Computed values

compound & system & theory & remark & isotropic ²³Na hyperfine coupling a [MHz] & axial ²³Na hyperfine coupling b (A∥ = a + 2b) [MHz] \\
\hline
alpha-quartz SiO2 & complex formed by Al replacing Si and interstitial Na, charge -1, spin 1/2, about C1 symmetry, nucleus: Na with 6 O at 2.19 to 2.43 Å, part of the defect, 2.7 Å from the atom with the most spin & hybrid DFT (HSE06) & this charge is never the stable one; the isotropic part lacks core polarization & 8.53 & 0.46 \\